DFT results

r2SCAN+rVV10 run on orthorhombic thallium magnesium chloride (Cmcm) finished: ρ = 4.64 g cm⁻³, formation energy ΔE_cp relative to the most competing phases = 10 meV/atom, cohesive energy = 3.46 eV per atom
PBE run on triclinic Zn2(AsO4)(OH) (P-1) finished: ρ = 4.34 g cm⁻³, formation energy ΔE_cp relative to the most competing phases = -4 meV/atom, cohesive energy = 3.88 eV per atom [measured: density = 4.55 g/cm³ (paradamite, measured specific gravity)]